First-principles data

α-cristobalite SiO2(101) surface with 4.9 single silanol groups/nm², reaction O-SnMe(NMe2)2* + NH3 → O-SnMe(NH2)(NMe2)* + HNMe2 (co-reactant's ligand exchange; following O-H* + SnMe(NMe2)3 → O-SnMe(NMe2)2* + HNMe2; the grafted Sn is bonded to one O of the surface), 1.63 nm² cell by HSE06-D3(BJ)//r2SCAN+rVV10 with a CCSD(T) cluster correction (remark: not checked against measurements) → reactant E_ad (negative for exothermic adsorption) -0.64 eV, reaction energy from separated reactants to separated products 0.05 eV, reaction energy ΔE_r before product desorption, referenced to the separated reactants -0.85 eV, energy cost of releasing the product molecule from the surface into the gas phase 0.90 eV